[LAK + Boltzmann transport with a constant mean free path] InTaSe2 in P-6m2, r2SCAN structure (remark: the same calculation in r2SCAN missed its lab check; the lattice has imaginary phonons at 295 K in one or more functionals): single-band carrier concentration at 295 K from the absolute value of the mean RH = 1.16 ×10²² cm⁻³, μ_Hall/ℓ (T = 295 K, MFP ℓ in nm) = 2.45 cm²/Vs
[HSE06 + Boltzmann transport with a constant mean free path] Sr2Pt2Cd in Immm, r2SCAN structure, axes a < b < c (remark: the same calculation in r2SCAN missed its lab check): single-band carrier concentration at 295 K from the absolute value of the mean RH = 8.20 ×10²² cm⁻³, μ_Hall/ℓ (T = 295 K, MFP ℓ in nm) = 0.469 cm²/Vs
[PBEsol + Boltzmann transport with a constant mean free path] MgNi6Si6 in P6/mmm, No. 191, r2SCAN structure (remark: the same calculation in r2SCAN missed its lab check; so anisotropic that a polycrystal's value can lie far from the mean): single-band carrier concentration at 295 K from the absolute value of the mean RH = 2.16 ×10²² cm⁻³, μ_Hall/ℓ (T = 295 K, MFP ℓ in nm) = 2.02 cm²/Vs
[HSE06 + Boltzmann transport with a constant mean free path] SrAu3In3 in Pmmn, No. 59, r2SCAN structure, axes a < b < c (remark: the same calculation in r2SCAN missed its lab check): single-band carrier concentration at 295 K from the absolute value of the mean RH = 3.72 ×10²² cm⁻³, μ_Hall/ℓ (T = 295 K, MFP ℓ in nm) = 0.926 cm²/Vs
[HSE06 + Boltzmann transport with a constant mean free path] Sc2Au2Sn in P4/mbm, No. 127, r2SCAN structure (remark: the same calculation in r2SCAN missed its lab check; so anisotropic that a polycrystal's value can lie far from the mean): single-band carrier concentration at 295 K from the absolute value of the mean RH = 2.73 ×10²² cm⁻³, μ_Hall/ℓ (T = 295 K, MFP ℓ in nm) = 1.20 cm²/Vs
[r2SCAN + Boltzmann transport with a constant mean free path] Hf3AlN in Cmcm, No. 63, r2SCAN structure, axes a < c < b (remark: this method missed its lab check; so anisotropic that a polycrystal's value can lie far from the mean): single-band carrier concentration at 295 K from the absolute value of the mean RH = 1.38 ×10²² cm⁻³, μ_Hall/ℓ (T = 295 K, MFP ℓ in nm) = 2.94 cm²/Vs
[r2SCAN + SOC + Boltzmann transport with a constant mean free path] Sc3RhC4 in C2/m, r2SCAN structure, axes c < a < b (remark: the same calculation in r2SCAN missed its lab check; so anisotropic that a polycrystal's value can lie far from the mean): single-band carrier concentration at 295 K from the absolute value of the mean RH = 0.481 ×10²² cm⁻³, μ_Hall/ℓ (T = 295 K, MFP ℓ in nm) = 3.14 cm²/Vs
[r2SCAN + SOC + Boltzmann transport with a constant mean free path] SrMg2Pd in Cmcm, No. 63, r2SCAN structure, axes a < c < b (remark: the same calculation in r2SCAN missed its lab check; so anisotropic that a polycrystal's value can lie far from the mean): single-band carrier concentration at 295 K from the absolute value of the mean RH = 4.87 ×10²² cm⁻³, μ_Hall/ℓ (T = 295 K, MFP ℓ in nm) = 0.804 cm²/Vs
[LAK + Boltzmann transport with a constant mean free path] NiAs-type PtSb in P63/mmc, No. 194, r2SCAN structure (remark: the same calculation in r2SCAN missed its lab check): single-band carrier concentration at 295 K from the absolute value of the mean RH = 4.00 ×10²² cm⁻³, μ_Hall/ℓ (T = 295 K, MFP ℓ in nm) = 1.37 cm²/Vs
[r2SCAN + Boltzmann transport with a constant mean free path] CaIrSn2 in Cmcm, No. 63, r2SCAN structure, axes a < c < b (remark: this method missed its lab check): single-band carrier concentration at 295 K from the absolute value of the mean RH = 1.65 ×10²² cm⁻³, μ_Hall/ℓ (T = 295 K, MFP ℓ in nm) = 1.87 cm²/Vs
[LAK + Boltzmann transport with a constant mean free path] ZrRhSn in P-62m, No. 189, r2SCAN structure (remark: the same calculation in r2SCAN missed its lab check; so anisotropic that a polycrystal's value can lie far from the mean; numerically unsure, as it hardly conducts in one direction): single-band carrier concentration at 295 K from the absolute value of the mean RH = 0.281 ×10²² cm⁻³
[r2SCAN + Boltzmann transport with a constant mean free path] Li2PdSb in F-43m, No. 216, r2SCAN structure (remark: this method missed its lab check): single-band carrier concentration at 295 K from the absolute value of the mean RH = 2.45 ×10²² cm⁻³, μ_Hall/ℓ (T = 295 K, MFP ℓ in nm) = 2.17 cm²/Vs
[r2SCAN + SOC + Boltzmann transport with a constant mean free path] BaPtSi in P213, No. 198, r2SCAN structure (remark: the same calculation in r2SCAN missed its lab check): single-band carrier concentration at 295 K from the absolute value of the mean RH = 0.467 ×10²² cm⁻³, μ_Hall/ℓ (T = 295 K, MFP ℓ in nm) = 2.91 cm²/Vs
[PBEsol + Boltzmann transport with a constant mean free path] Ti2GeC MAX phase in P63/mmc, No. 194, r2SCAN structure (remark: the same calculation in r2SCAN missed its lab check): single-band carrier concentration at 295 K from the absolute value of the mean RH = 3.52 ×10²² cm⁻³, μ_Hall/ℓ (T = 295 K, MFP ℓ in nm) = 1.39 cm²/Vs
[PBEsol + Boltzmann transport with a constant mean free path] TaPtTe5 in Cmcm, No. 63, r2SCAN structure, axes a < b < c (remark: the same calculation in r2SCAN missed its lab check; without dispersion, so weakly bound layers or chains may lie too far apart; so anisotropic that a polycrystal's value can lie far from the mean): single-band carrier concentration at 295 K from the absolute value of the mean RH = 0.715 ×10²² cm⁻³, μ_Hall/ℓ (T = 295 K, MFP ℓ in nm) = 2.16 cm²/Vs
[PBEsol + Boltzmann transport with a constant mean free path] CaCu5 in P6/mmm, No. 191, r2SCAN structure (remark: the same calculation in r2SCAN missed its lab check): single-band carrier concentration at 295 K from the absolute value of the mean RH = 4.85 ×10²² cm⁻³, μ_Hall/ℓ (T = 295 K, MFP ℓ in nm) = 1.36 cm²/Vs